Computed values

Bi$_2$Ag$_2$Sr (100) surface (P4/nmm, #129), thickness t = 7.1 Å | HSE06 | work function Φ: 4.21 eV
Pd$_5$Se (010) surface (C2/m, #12), thickness t = 6.5 Å | HSE06 | work function Φ: 5.05 eV
Fe$_2$Ti$_4$As$_3$ (010) surface (Amm2, #38), thickness t = 5.5 Å | PBEsol | work function Φ: 4.03 eV
In$_2$Te, slab cut parallel to the (110) plane, thickness ≈ 12 Å | HISS (remark: doubtful: this k-mesh is coarse for a metal) | work function Φ: 4.57 eV
Ga$_3$Co$_2$Ti$_3$ (10$\bar{1}$0) surface (P$\bar{6}$2m, #189), thickness t = 11.4 Å | PBEsol | work function Φ: 4.11 eV
Zn$_3$Au$_2$Rh (110) surface (P4/mmm, #123), thickness t = 4.3 Å | GAM | work function Φ: 4.42 eV
InPt$_2$Y$_2$ (100) surface (P4/mbm, #127), thickness t = 15.4 Å | r²SCAN | work function Φ: 3.25 eV
Cu$_7$Ag$_3$ (110) surface (P4/mmm, #123), thickness t = 8.0 Å | r²SCAN | work function Φ: 4.59 eV
FeSi-type GaPd (001) surface, thickness t = 7.3 Å | r2SCAN+D3(BJ)-ATM | work function Φ: 4.53 eV
InAg$_2$Au (100) surface (I$\bar{4}$m2, #119), thickness t = 4.2 Å | HISS | work function Φ: 4.30 eV
AlFe$_2$ (110) surface (I4$_1$/amd, #141), thickness t = 5.0 Å | r2SCAN+rVV10 | work function Φ: 4.19 eV
AgAuBaGe$_2$ (100) surface (I$\bar{4}$m2, #119), thickness t = 6.9 Å | r2SCAN+SOC | work function Φ: 3.67 eV
TiAu2 (I4/mmm), (101) surface, 6.3 Å film | HISS | work function Φ: 4.63 eV
AlGa$_2$Sr (001) surface (Pnma, #62), thickness t = 17.2 Å | HSE06 | work function Φ: 3.52 eV
Cu$_2$Ag$_3$Co (100) surface (C2/m, #12), thickness t = 12.3 Å | HSE06 (remark: doubtful) | work function Φ: 4.14 eV
PdPtTe$_4$, slab cut parallel to the (110) plane, ~12 Å thick, indexed on the ordered crystal's axes, outermost Te replaced by S | r²SCAN | work function Φ: 4.96 eV
Be2Ru (P63/mmc), (10-10) surface, 11.2 Å film | LDA | work function Φ: 4.91 eV
Ti$_4$MgN$_5$ (001) surface (Immm, #71), thickness t = 7.5 Å | BEEF-vdW | work function Φ: 3.49 eV
SrRh2SiGe (P4/nmm), (110) surface, 4.2 Å film | HSE06 (remark: doubtful) | work function Φ: 3.53 eV
TiZr$_2$N (11$\bar{2}$0) surface (P6$_3$/mmc, #194), thickness t = 4.8 Å | r2SCAN+D3(BJ)-ATM+SOC | work function Φ: 3.19 eV
SnPd$_4$Sc$_2$Mg (11$\bar{2}$0) surface (R$\bar{3}$m, #166), thickness t = 6.8 Å | PBEsol | work function Φ: 4.13 eV
Ta$_2$CS$_2$ (tantalum carbosulfide), 2D sheet | PBEsol | work function Φ: 5.36 eV
Sn$_4$CuAuNi$_2$ (10$\bar{1}$0) surface (P$\bar{3}$m1, #164), thickness t = 10.5 Å | PBEsol | work function Φ: 4.42 eV
SnIn$_2$Rh$_2$, slab cut parallel to the (10$\bar{1}$0) plane, ~8 Å thick, indexed on the ordered crystal's axes, outermost In replaced by Al | PBEsol | work function Φ: 4.58 eV